Simulation summary

compound, space group, system, theory, remark, result
tin monoxide, P4/nmm, "fluorine–vacancy pair moving on the oxygen sublattice, tetragonal, q = +1", r2SCAN meta-GGA, -, migration barrier in the (0 0 1) plane 1.48 eV; energy of the highest-lying transition state in which the impurity atom moves 1.48 eV
α-WLa2O6, -, "carbon at the oxygen position, site multiplicity 4, Wyckoff letter b, coordinates 0.24, 0.8, 0.23", r2SCAN with HSE06 band edges, -, number of unpaired electrons (q = +4) 0.00; number of unpaired electrons (q = +2) 0.00; number of unpaired electrons (q = +1) 1; number of unpaired electrons (q = 0) 0.00; number of unpaired electrons (q = -2) 0.00
Cs2P3, Fmmm, "(1 1 0)-oriented surface, outermost layer Cs, subsurface 2 P", r2SCAN+rVV10, -, surface formation energy 0.24 J m-2
BaSi2-type barium digermanide, -, "(1 0 1)-oriented surface, outermost layer Ge, subsurface BaGe3, from the bulk band edges", r2SCAN meta-GGA, -, E_vac − E_VBM 3.80 eV
Sc3Se2S2, C2/m, "(2 0 1)-oriented surface, outermost layer Se, subsurface Sc", r2SCAN meta-GGA, -, change in distance of the outermost Se atoms from the slab midplane on relaxation 0.02 Å
monoclinic HfO2, P21/c, Ca on Hf's site next to Sr on Hf's site, PBE0, the host may rearrange around Ca_Hf–Sr_Hf(-1); the host may rearrange around Ca_Hf(0), association energy for (Ca(Hf)-Sr(Hf)) (q = -1) formed from Ca(Hf) (q = 0) + Sr(Hf) (q = -1) (isolated defects minus complex) 1.15 eV
Ge2Te3, P-31m, "(0001)-oriented surface, outermost layer 3 Te, subsurface Ge", r2SCAN+rVV10, -, WF 5.07 eV
α-strontium pyrophosphate, -, "(0 0 1)-oriented surface, outermost layer SrO2, subsurface P, from the bulk band edges", r2SCAN meta-GGA, -, E_vac − E_VBM 6.23 eV